Computed values

Ti2V4Pd3 (space group Fmm2) by DFT (r2SCAN) => density of states N(E) averaged over approximately EF ± 0.4 eV 1.318 states/eV per atom, ΔH_mix relative to Ti2Pd (I4/mmm) and V2Pd (I4/mmm) 24.03 meV/atom
(001) tetragonal gallium phosphide surface (space group No. 136), 5.8 Å film by hybrid DFT (HSE06) => mean distance to the closest neighbouring atom 2.335 angstrom, vertical distance between the film's topmost and bottommost nuclei 4.203 angstrom, smallest interatomic separation 2.327 angstrom